Simulation summary

| Formula | Space group | System | Functional | Result |
|---|---|---|---|---|
| trigonal Hf3C2N | P-3m1 | (10-10)-oriented surface, 11.2 Å slab | PBEsol | surface formation energy 4.20 J m-2 |
| Ti2TaMo3 | P3m1 | - | r²SCAN | mean atomic volume 16.1 Å³/atom |
| monoclinic CrF5 | C2/c | Cl_F defect (site 2 of 3), 1 out of 30 | HLE17 | total spin moment ms of the cell 6 μB; max. atomic spin moment ms 1.802 μB |
| tetragonal Cs2GeCl5Br | I4mm | (100)-oriented surface, 3.7 Å slab | r²SCAN | calculated smallest direct gap 2.731 eV |
| trigonal Pt2Al3 | P-3m1 | In_Pt defect, 5.56% In-doped | r2SCAN+SOC | DOS near EF (about ±0.4 eV) 0.149 states/eV per atom |
| tetragonal Pt2AgSe4 | I41/amd | N_Se defect, 1 out of 16 | PBEsol | DOS near EF (about ±0.4 eV) 0.397 states/eV per atom |
| trigonal ordered In0.625Ga0.375Te0.125Se0.875 | P3m1 | - | r2SCAN+D3(BJ) | lattice parameter a 3.954 Å; cell length c 33.58 Å |
| trigonal RbGeSbBr6 | P312 | (11-20)-oriented surface, 7.2 Å slab | PBEsol | VBM depth below vacuum 6.14 eV |
| orthorhombic Rh6CuAl5 | Cmmm | (010)-oriented surface, 18.8 Å slab | r²SCAN | mean distance to the closest neighbouring atom 2.539 Å; slab thickness between the outermost nuclei 16.90 Å; shortest interatomic distance d_min 2.505 Å |
| rock-salt SnTe | Fm-3m | Se substituting for Sn, 1 in 16 | SevenNet-l3i5 (machine-learned potential) | substitution energy 1.22 eV |
| tetragonal BaNbRhAs2 | I-4m2 | (100)-oriented surface, 12.2 Å slab | HSE06 | calculated electronic band gap 0.00 eV |
| hexagonal TiAg2 | P6/mmm | (10-11)-oriented surface, 11.1 Å slab | HISS | vacuum work function 4.15 eV |